Simulation summary

[r2SCAN with HSE06 band edges] orthorhombic FeSi2, Ga_Si, Wyckoff site 16g, x = 0.13, y = 0.23, z = 0.45: unpaired electron number in the q = 0 state = 1, unpaired electron number in the q = -1 state = 0.00
[r2SCAN with HSE06 band edges] fergusonite YNbO4, V_Nb: unpaired electron number in the q = -5 state = 0.00
[r2SCAN with HSE06 band edges] scheelite-type RbIO4, V_O (remark: further charges may be stable): unpaired electron number in the q = +1 state = 1, unpaired electron number in the q = 0 state = 0.00
[r2SCAN+rVV10 with HSE06 band edges] K3 Na2 P3 Sn1 (Cmce, No. 64), K_Na, 8d: 0.24, 0, 0: unpaired electron number in the q = +1 state = 1, unpaired electron number in the q = 0 state = 0.00
[r2SCAN with HSE06 band edges] Dy1 O2 Rb1 (R-3m, No. 166), O_i (remark: further charges may be stable): unpaired electron number in the q = +1 state = 1, unpaired electron number in the q = 0 state = 0.00, unpaired electron number in the q = -2 state = 0.00
[r2SCAN with HSE06 band edges] Ge1 In1 O3 (P-31m, No. 162), N_O: unpaired electron number in the q = 0 state = 1, unpaired electron number in the q = -1 state = 0.00
[r2SCAN with HSE06 band edges] Y2Mo4O15 (P21/c), Zr on Y's site (remark: further charges may be stable): unpaired electron number in the q = +1 state = 0.00, unpaired electron number in the q = 0 state = 1
[r2SCAN with HSE06 band edges] theta-Al2O3, vanadium-for-Al substitution, Wyck. 4i, x/a = 0.34, y/b = 0, z/c = 0.18 (remark: further charges may be stable): unpaired electron number in the q = +2 state = 0.00, unpaired electron number in the q = +1 state = 1, unpaired electron number in the q = 0 state = 2, unpaired electron number in the q = -1 state = 3